crystal, symmetry, system, theory, remark, result
surface reaction IrCl(CO)3* + H* ⟶ Ir(CO)3* + HCl* on the Ir(111) slab, -, -, rev-vdW-DF2, this method missed its lab check, activation barrier from the separately adsorbed reactants 1.10 eV
F⁻ production by DEA to gas-phase WF4 with WF3 as the neutral fragment, -, -, CCSD(T)//ωB97X-D3(BJ), not checked against measurements; a ground state's spin is unsure, thermochemical threshold energy at 0 K 2.11 eV
amorphous MoO3 with 4.1 OH/nm² (model of the native oxide on Mo), -, "reaction Ru(dmbd)(CO)3 → C9H9O3Ru* + H* (by C-H scission; Ru(dmbd)(CO)3 = tricarbonyl(2,3-dimethylbutadiene)ruthenium), 1.46 nm² cell", HSE06-D3(BJ)//r²SCAN+rVV10, not checked against measurements; one patch of a glass that a learned potential made, reaction energy (from the separated reactants to the adsorbed products) -1.08 eV
gaseous SnHBr3, -, name: tribromohydridotin, ωB97M-V without VV10//ωB97X-D3(BJ), -, dipole moment 1.56 D
hydrogen-covered (110) surface of silicon, -, "reaction GeH3SiH3(g) + H* → SiH3* + GeH4(g) (exchange with a surface group; the molecule's Si atom gives one of its own H atoms to the leaving group, and takes the surface's) at a surface Si atom, 1.25 nm² cell", transition-state theory on HSE06-D3(BJ)//r²SCAN+rVV10 with a ωB97M-V cluster correction, not checked against measurements, "log10 of the rate of crossing the barrier in s⁻¹ (from the gas at 1 Torr, per free site, 400 °C) -10.3; log10 of the rate of crossing the barrier in s⁻¹ (from the gas at 1 Torr, per free site, 600 °C) -7.3; log10 of the rate of crossing the barrier in s⁻¹ (from the gas at 1 Torr, per free site, 800 °C) -5.3; log10 of the rate of crossing the barrier in s⁻¹ (from the gas at 1 Torr, per free site, 1000 °C) -4.0; log10 of the rate constant of crossing the barrier in s⁻¹ (from the adsorbed state, 400 °C) -2.2; log10 of the rate constant of crossing the barrier in s⁻¹ (from the adsorbed state, 600 °C) 1.1"
monoclinic HfO2, P21/c, "vanadium (V, which isn't a vacancy) on Hf's site, net spin 1 μB at charge 0 and 2 μB at charge -1", DFT (r2SCAN), "such barriers missed their lab check, and real ones can be far lower", Marcus capture barrier (electron capture at charge 0) 0.59 eV
aqueous oxidation of the Si-Si bond of SiH2(OH)-SiH2PH2 (a cluster model of phosphorus-doped silicon) by peracetic acid, -, "3 further explicit waters, etchant at 1 mol/L, multistep oxidation", ωB97M-V/C-PCM//B3LYP-D4, this method missed its lab check, "Gibbs energy barrier at 25 °C (largest rise from the reactants or any minimum reached first) 92.0 kJ/mol; log10 of the Eyring rate per bond in s⁻¹ (25 °C, 1 mol/L of etchant) -3.3"
H interstitial defect in a low-density amorphous InGaZnO4 network (4.75 g cm⁻³), -, "charge -1, with H bonded to In at 1.71 Å, and 2.71 Å from the nearest O", DFT (r2SCAN), a learned potential made the glass; this method's wavenumbers just missed their lab check, highest harmonic wavenumber of H 1832 cm-1; Bader charge of H -0.31 e
Ru-decorated Σ9 (114)[1-10] symmetric tilt grain boundary in bcc Mo, -, 1.19 solute atoms per nm², DFT (r2SCAN), this method missed its lab check, segregation energy from its most stable site in bulk Mo (negative if bound) (most stable site) -1.17 eV
a free-standing (001) film of 2 cation layers cut from polar orthorhombic (Pca21) Hf0.5Zr0.5O2, -, "polar axis c, Hf and Zr in alternate planes, with 2 H2O taken up on each face per 26 Å² cell", HSE06 on r²SCAN+rVV10 geometries, not checked against measurements, energy of the crystal that it was cut from relative to the bulk monoclinic (P21/c) phase 67.1 meV per cation
a-Ga-Zn-O (cation ratio Ga:Zn = 5:1), -, "O atom (bonded to 3 Ga; 3.16 Å from the defect) (the higher in coupling of 2 such) at interstitial H (charge +1; as a hydroxyl; nearest metals Ga at 2.5 Å, Ga at 2.5 Å, Zn at 2.6 Å, Zn at 2.9 Å and Ga at 3.1 Å)", LAK on r²SCAN geometries, such values missed their lab check; a learned potential made the glass, quadrupole coupling C_Q of ¹⁷O 4.17 MHz
amorphous 3:1:2 indium-gallium-zinc oxide, -, "Zn atom (bonded to 4 O; 2.38 Å from the defect) at interstitial H (charge -1; as a hydroxyl; nearest metals Zn at 2.4 Å, Zn at 2.4 Å, Zn at 2.6 Å, In at 2.6 Å and In at 2.7 Å)", HSE06 on r²SCAN geometries, "such values missed their lab check; a learned potential made the glass; it may ionize in a larger cell; metals trap two of the electrons, and in HSE06 such forms are almost never as stable as charge +1", quadrupole coupling C_Q of ⁶⁷Zn 11.4 MHz
gas-phase dissociation SiF2(OiPr)⁺ → SiF(OiPr) + F⁺, -, -, ωB97M-V//ωB97X-D3(BJ), not checked against measurements, dissociation energy at 0 K 14.28 eV
silicon atom replacing tin in a free-standing 1T-SnS2 monolayer, -, -, r²SCAN+rVV10, a further charge may be stable, most stable charge with Fermi level in mid gap 0.00 e
CH3C(CH2)OH adsorbed on Si-terminated CoSi2(111), -, -, RPBE//rev-vdW-DF2, the same calculation in rev-vdW-DF2 missed its lab check, "adsorption energy (negative if bound) -0.09 eV; formation energy (against CH4(g), H2O(g) and H2(g)) 3.63 eV"
single Rh adatom at an A-type step on Rh(111) with Ti in every other edge site, -, -, transition-state theory on r²SCAN+rVV10 with PBEsol's prefactor, this method missed its lab check on barriers; the slab's magnetism may be an artefact; the added element's arrangement is assumed, rate per path of hopping on the terrace (25 °C) 5.6e+08 s⁻¹; rate per path of hopping on the terrace (100 °C) 3e+09 s⁻¹; rate per path of hopping on the terrace (250 °C) 2e+10 s⁻¹; rate per path of hopping on the terrace (400 °C) 5.7e+10 s⁻¹